Computed values

Task: estimate the r²SCAN result for an O atom (bonded to 1 In, 1 Ga and 1 Zn; 3.44 Å from the defect) at an O vacancy with one H 3.5 Å away (charge -1; as H on metal; the missing O was bonded to 1 In and 2 Ga; the metals nearest to the vacant site are In at 1.5 Å, Ga at 1.7 Å, In at 2.6 Å, Ga at 2.9 Å and Ga at 3.2 Å) in non-crystalline In–Ga–Zn oxide with [In]:[Ga]:[Zn] = 1:2:1 (remark: not checked against measurements; a learned potential made the glass; metals trap two of the electrons, and in HSE06 such forms are almost never as stable as charge +1; without the cell's charged background, about 0.2 eV higher per unit of positive charge; with the core hole its sign may differ).
Answer: initial-state O 1s core-level shift (CLS) from the mean O binding energy in the defect-free film -0.73 eV and change in the atom's initial-state O 1s binding energy on introducing the defect -0.53 eV

Task: estimate the harmonic transition-state theory on r²SCAN+rVV10//rev-vdW-DF2 result for the decomposition of Si<sub>3</sub>H<sub>8</sub>* to SiH<sub>3</sub>SiH<sub>2</sub>SiH<sub>2</sub>* + H* over silicon-terminated TaSi<sub>2</sub>(10-12) with preadsorbed iodine (6.5 atoms/nm²) (1.53 nm² cell) (remark: the same calculation in rev-vdW-DF2 missed its lab check on clean surfaces' barriers; the surface itself rearranges; an adsorbed state may be short-lived; it may split as it lands; the search may have missed a lower arrangement of the layer; the barrier may be far too high, as the top wasn't joined to the reactant; no saddle, as the path falls straight to the products; further bonds break past the saddle).
Answer: base-10 logarithm of the forward reaction rate constant in s⁻¹ at 200 °C -8.9, base-10 logarithm of the forward reaction rate constant in s⁻¹ at 300 °C -5.5 and base-10 logarithm of the forward reaction rate constant in s⁻¹ at 400 °C -3.1

Task: estimate the r²SCAN on HSE06 geometries result for the (Ta<sub>Hf</sub>–H<sub>i</sub>) defect complex in HfZrO<sub>4</sub> (hafnium zirconium oxide) in No. 7 (polar orthorhombic phase, Hf and Zr in alternate (001) planes, charge -1, spin 1/2, about C1 symmetry, nucleus: O with 1 Hf at 2.09 Å, 1 H at 2.10 Å, 2 Zr at 2.10 to 2.43 Å and 1 Ta at 2.20 Å, 2.2 Å from the atom with the most spin).
Answer: e²qQ/h for ¹⁷O -1.55 MHz and Voronoi atomic spin population ρ 0.040 electrons

Task: estimate the PBEsol on HSE06 geometries result for the (Ge<sub>Ga</sub>–F<sub>i</sub>) defect complex in GaN (gallium nitride) (charge +1, spin 1/2, about C1 symmetry, nucleus: Ga with 4 N at 1.94 to 1.96 Å, 1.95 Å from the atom with the most spin) (remark: this charge is never the stable one; the isotropic part lacks core polarization).
Answer: isotropic hf interaction constant a of ⁶⁹Ga -62.5 MHz and axial hyperfine coupling constant b of ⁶⁹Ga (with A∥ = a + 2b) -1.32 MHz

Task: estimate the ωB97M-V//ωB97X-D3(BJ) result for the gas-phase dissociative ionization e⁻ + CrCp(OH) → CrCp + OH⁺ + 2 e⁻ (remark: not checked against measurements).
Answer: thermodynamic threshold energy at 0 K 17.41 eV

Q: What does r²SCAN give for interstitial H in amorphous Sn-Zn-O with an Sn/Zn atomic ratio of 1/1 (charge -1, with H bonded to Sn at 1.69 Å, and 2.37 Å from the nearest O) (remark: a learned potential made the glass; this method's wavenumbers just missed their lab check)?
A: The highest H vibrational frequency in the harmonic approximation is 1985 cm^-1 and the Bader charge on H is -0.24 e.

Task: estimate the r²SCAN+rVV10 result for a NiAl(001)/PbZr<sub>0.5</sub>Ti<sub>0.5</sub>O<sub>3</sub>(001)/NiAl(001) capacitor (P4mm film, Ni-terminated electrodes) under short-circuit boundary conditions (17 cation planes thick, ending in PbO, ordered alloy, CsCl-type NiAl strained to fit the film, abrupt single-domain model) (remark: not checked against measurements).
Answer: electric field across the film thickness (negative when opposing the polarisation) -2.1 MV/cm

Q: What does HSE06 on r²SCAN+rVV10 geometries give for rock salt GaN with Ca on 16.7% of the cation sites and Nb on 8.33% of the cation sites (stress-free, one quasi-random Ga36Ca8Nb4N48 cell) (remark: this method missed its lab check)?
A: The calculated band gap E<sub>g</sub> (counting any defect levels) is 2.73 eV.

Task: estimate the PW6B95-D3(BJ)//ωB97X-D3(BJ) result for the gas-phase reaction HfCpCl3 + Si(OH)(OSiH3)3 → Hf(OH)Cl3 + Si(OSiH3)3(cyclo[CHCHCHCHCH]) (second reactant: a molecular model of a lone silanol; surface modeled: silica) (remark: not checked against measurements).
Answer: enthalpy change of the reaction at 298 K 116.5 kJ mol⁻¹

Q: What does DD-PBE0 on HSE06 geometries give for the (N<sub>O</sub>–Ti<sub>Hf</sub>) defect complex in polar orthorhombic HfO<sub>2</sub> in No. 29 (charge 0, spin 1/2, on the O site with 3 Hf at a mean 2.10 Å, about C1 symmetry, nucleus: O with 3 Hf at 2.11 to 2.21 Å and 1 Ti at 2.28 Å, 2.68 Å from the atom with the most spin) (remark: this charge is never the stable one; the electron may be partly the host's own)?
A: The isotropic ¹⁷O HFCC is -18.2 MHz, the anisotropic ¹⁷O hyperfine coupling constant b (A∥ = a + 2b) is -6.22 MHz, the e²qQ/h for ¹⁷O is -2.11 MHz and the Voronoi atomic spin population ρ is 0.038 electrons.

Task: estimate the DD-r²SCAN result for the (Al<sub>Sc</sub>–F<sub>O</sub>) defect complex in cubic Sc<sub>2</sub>O<sub>3</sub> (in its lowest form at each charge) (remark: not checked against measurements).
Answer: (1-/0) charge transition level above the VBM 6.06 eV, dε(0/-1)/dP, referenced to the VBM 17 meV/GPa and pressure coefficient of the (0/-1) transition level relative to the conduction band, as depth below the CBM -9 meV/GPa

Task: estimate the r²SCAN result for a regular Hf-O bond near the interface of HfO2 on GaN(0001) (1.4 Å into the amorphous HfO2 from interface 1, the Ga face, (0001), of GaN against HfO2, total charge 0, reaction: among the atoms of Hf-O + H2, a step that breaks H-H and forms O-H, Hf-H and Hf-H) (remark: one path at one site in one model; a more direct path may be much lower; not checked against measurements).
Answer: saddle-point energy relative to the neutral site and H<sub>2</sub> at infinite separation 2.14 eV

Q: What does r²SCAN give for the P6₃mc phase of ZnO with 1.39% of its zinc atoms replaced by bismuth (5.9×10²⁰ cm⁻³) (periodic array of neutral dopants, at the undoped r2SCAN lattice, no spin-orbit coupling) (remark: not checked against measurements)?
A: The E(lowest split CBM level, doped) − E<sub>CBM</sub>(undoped) is -1.446 eV, the lowest-sublevel spectral weight of the split conduction band minimum (CBM) is 14 %, the ΔE<sub>C</sub> on doping, 2nd-lowest sublevel of the split edge is 0.184 eV and the spectral weight carried by the second-lowest level arising from the conduction-band-edge splitting is 84 %.

Q: What does PBE0-D3(BJ)/SMD//B3LYP-D4 give for Si-O bond breaking by H<sub>2</sub>F<sub>3</sub>⁻(aq) in SiO<sub>2</sub> modeled as a Si(OSiH<sub>3</sub>)<sub>3</sub>-OSiH<sub>3</sub> cluster (3 further explicit waters, etchant at 1 mol/L, associative path) (remark: this method missed its lab check)?
A: The Gibbs free energy barrier at 25 °C (largest rise from the reactants or any preceding minimum) is 61.8 kJ mol⁻¹ and the log10 of the per-bond transition state theory rate in s⁻¹ at 25 °C in 1 M etchant is 2.0.

Task: estimate the HISS result for the (Zn<sub>Ga</sub>–V<sub>Ga</sub>) defect complex in GaAs (gallium arsenide) (net spin 1 μB at charge -1 and 0 μB at charge -2) (remark: the same atoms are lower as another defect; the spin is unsure; the pair isn't bound at some charges; such values missed their lab check).
Answer: vertical emission energy for radiative capture of an electron by the defect in charge state -1 0.68 eV, vertical photoionization energy for electron emission from charge state -2 1.27 eV, vertical luminescence energy for valence-band hole capture, initial defect charge -2 0.44 eV and vertical absorption energy for exciting a valence band electron to the defect at charge -1 1.04 eV

Task: estimate the LDA result for an antiparallel bilayer of CdI2-type ZnCl2 on HfS2 in AbC AcB stacking (sites lettered from the bottom, anions in capitals, strained to a common lattice) (remark: not checked against measurements).
Answer: valence band edge E<sub>v</sub> relative to the vacuum above the top surface -6.179 eV and E<sub>C</sub> − E<sub>vac</sub>,top -5.368 eV

Task: estimate the LDA result for Sc-substituted polar orthorhombic ZrO<sub>2</sub> with Sc on 12.5% of cation sites and 3.12% of the O sites vacant to compensate it ((001) film at +2% biaxial strain, one quasi-random Zr28Sc4O62 cell, single domain, axis 1 the long one and 3 along the polarization as counted from fluorite) (remark: not checked against measurements).
Answer: piezoelectric tensor component e<sub>33</sub> -1.50 C/m², piezoelectric tensor component e<sub>31</sub> -0.15 C/m², piezoelectric tensor component e<sub>32</sub> -1.17 C/m², piezoelectric tensor component e<sub>15</sub> -0.09 C/m² and piezoelectric tensor component e<sub>24</sub> 0.68 C/m²

Q: What does r²SCAN give for near-interface oxygen vacancy in a-ZrO<sub>2</sub>/a-Al<sub>2</sub>O<sub>3</sub> (0.1 Å into the amorphous Al2O3 from interface 1, at a site bonded to 2 Al + 1 Zr) (remark: one site in one model; a metastable level in HSE06; the glass itself may hold the carrier; includes a wider rearrangement of the stack; not converged with the cell's size; a lower structure may be missing; the same calculation in HSE06 missed its lab check)?
A: The thermodynamic transition level ε(+2/+1) relative to the valence band maximum of amorphous ZrO<sub>2</sub> is 3.93 eV.

Task: estimate the r²SCAN on HSE06 geometries result for a Nb<sub>Zr</sub> center in monoclinic ZrO<sub>2</sub> (charge 0, spin 1/2, about C1 symmetry, nucleus: Zr with 7 O at 2.04 to 2.28 Å, 3.32 Å from the atom with the most spin) (remark: hardly checked against measurements for such a metal; the isotropic part is numerically unsure by about 3 MHz; the isotropic part lacks core polarization; in a test radical the isotropic part was over 25% off the all-electron value).
Answer: isotropic hyperfine parameter a for zirconium-91 -2.95 MHz

Task: estimate the rev-vdW-DF2//r²SCAN+rVV10 result for the etch reaction MnCl2(s) + 2 N2H4(g) → MnCl2(N2H4)2(g) of MnCl<sub>2</sub>(s) in R-3m (remark: only r2SCAN+rVV10 has a lab check's verdict).
Answer: overall ΔE per removed atom -0.24 eV

Q: What does LC-ωPBE-D3(BJ)/SMD//B3LYP-D4 give for Ga-N bond breaking by HF<sub>2</sub>⁻(aq) in GaN modeled as a GaF<sub>2</sub>(H<sub>2</sub>O)-NHGa(OH)<sub>2</sub>(H<sub>2</sub>O) cluster (3 further explicit waters, etchant at 1 mol/L, a path on which the metal first binds the new group) (remark: this method missed its lab check; the change with temperature is unreliable; rough, as its top isn't a saddle; the metal has fewer neighbors than in many solids, so may react far more easily than its film; the metal may hold too few waters; ωB97M-V's barriers on metals are below measured ones; forms with a further bridge, which can be much lower, were left out)?
A: The log10 of the per-bond transition state theory rate in s⁻¹ at 80 °C in 1 M etchant is 4.0.

Task: estimate the r²SCAN result for V_Ga near the interface of HfO<sub>2</sub> with the (110) face of GaAs (7.1 Å into the GaAs from interface 2, the lower (110) face of GaAs against HfO2, at a site bonded to 4 As) (remark: one site in one model; the defect moves or rebonds away from this site; the same calculation in HSE06 missed its lab check).
Answer: trap energy E<sub>T</sub> − E<sub>V</sub> for the +1/-2 transition, with respect to the GaAs valence band 0.13 eV

Q: What does r²SCAN+rVV10 with HSE06 band edges give for interstitial Pt in monoclinic As2Se3 in P21/c (in the growth that favours it most, with chemical potentials relative to the elements of -1.24 eV for Pt) (remark: a lower state may be missing; the defect may not keep this charge in a larger cell; not checked against measurements)?
A: The ΔE<sub>f</sub>(q = +3) with the Fermi energy at the VBM is 0.55 eV and the ΔE<sub>f</sub>(q = -3) with the Fermi energy at the VBM is 7.83 eV.

Task: estimate the rev-vdW-DF2 result for the reaction AlH3(N(CH3)3)* → AlH3* + N(CH3)3* on Mo(110) precovered with 2.3 acac per nm² (1.75 nm² cell, acac: acetylacetonate) (remark: this method missed its lab check on clean surfaces' barriers; the layer has a lower arrangement that the search missed; only an estimate, as no saddle converged).
Answer: transition-state level on the energy profile, with the gas-phase reactant as zero -1.56 eV

Q: What does transition-state theory on RPBE with r²SCAN+rVV10's prefactor give for the Sb monomer at an A step (square microfacet) on Zn(0001) (remark: the same calculation in r2SCAN+rVV10 missed its lab check on barriers)?
A: The hopping rate per path for step descent at 25 °C is 8.4e+10 s⁻¹.

Task: estimate the r²SCAN result for the (Ga<sub>Al</sub>–Ge<sub>Al</sub>) defect complex in corundum (Al<sub>2</sub>O<sub>3</sub>) (charge -1).
Answer: ⟨q<sub>Bader</sub>⟩ over 3 O atoms at 1.6 Å from the defect centre -1.54 e, ⟨q<sub>Bader</sub>⟩ over 6 O atoms at 2.9 Å from the defect centre -1.60 e, ⟨q<sub>Bader</sub>⟩ over 2 Al atoms at 2.9 Å from the defect centre 2.52 e, ⟨q<sub>Bader</sub>⟩ over 3 Al atoms at 3.0 Å from the defect centre 2.52 e and ⟨q<sub>Bader</sub>⟩ over 2 O atoms at 4.6 Å from the defect centre -1.68 e

Q: What does ωB97M-V//r²SCAN+rVV10 give for the reaction Zr(CF3COO)3* + F* → ZrF(CF3COO)3(g) at the added Zr atom (originally bonded to 6 F) on β-ZrF<sub>4</sub>(100) plus one ZrF<sub>4</sub> formula unit (1.54 nm² cell) (remark: not checked against measurements)?
A: The E<sub>des</sub>(etch product) is 3.75 eV.

Q: What does r²SCAN give for a Ga atom (bonded to 4 O at 1.83 to 1.90 Å) in a-In-Ga-O (cation ratio In:Ga = 2:1) (defect-free, quenched sample 6) (remark: such values missed their lab check; a learned potential made the glass)?
A: The ⁷¹Ga quadrupolar coupling constant C_Q is 10.0 MHz and the quadrupole asymmetry parameter η is 0.66.

Q: What does PBEsol on HSE06 geometries give for the (Se<sub>Si</sub>–Zn<sub>Si</sub>) defect complex in Si (charge +1, spin 1/2, about Cs symmetry, nucleus: Si with 4 Si at 2.35 to 2.36 Å, 3.8 Å from the atom with the most spin, mean of 2 alike, the lower in isotropic coupling's size of 2 such) (remark: probably depends on the cell's size; the isotropic part lacks core polarization)?
A: The isotropic part of the ²⁹Si hyperfine tensor is -3.02 MHz and the ²⁹Si dipolar hyperfine coupling T (A∥ = a<sub>iso</sub> + 2T) is -1.89 MHz.

Q: What does RPBE on r²SCAN geometries give for substitutional Ag on the Ta site in amorphous Ni<sub>50</sub>Ta<sub>50</sub> (mean over sites) (remark: not checked against measurements; a learned potential made the glass; only 2 sites gave a value; sites were chosen for an easy hop of the host's atom)?
A: The vacancy binding energy, E<sub>b</sub>, with a neighbouring Ta vacancy (positive if attractive) is 0.19 eV and the energy barrier for hopping into an adjacent Ta vacancy is 0.15 eV.

Task: estimate the result of a mean-field microkinetic model on optB88-vdW//rev-vdW-DF2 (worse than guessing on published processes) for thermal ALD of NiSi on Ni/Si-terminated NiSi(010) (axes b < a < c) from Ni(acac)2, then Si3H8 (doses: 10 Pa for 2 s then 100 Pa for 10 s, with 5 s purges, acac: acetylacetonate) (remark: this model missed its lab check; the precursor already loosens a ligand as it lands; the model has no sink for the precursor's carbon, so any that stays limits growth; saturation is unsure, as dense layers rebuild the surface; no growth of NiSi, with solid SiO2 favoured; that may be false, as this functional puts deposition too far uphill; not yet steady).
Answer: net Ni atom uptake per ALD cycle at 100 °C 0.00 atoms/nm² and net Si atom uptake per ALD cycle at 100 °C 0.025 atoms/nm²

Q: What does r²SCAN give for a Zn atom (bonded to 5 O; 3.29 Å from the defect) at interstitial H (charge -1; as H on metal; nearest metals In at 1.9 Å, In at 2.0 Å, Zn at 2.8 Å, In at 2.9 Å and Zn at 3.1 Å) in a-In-Zn-O (cation ratio In:Zn = 1:2) (remark: such values missed their lab check; a learned potential made the glass; usually not the lowest form at this charge)?
A: The zinc-67 quadrupolar coupling C_Q is -34.2 MHz and the quadrupole asymmetry parameter η is 0.42.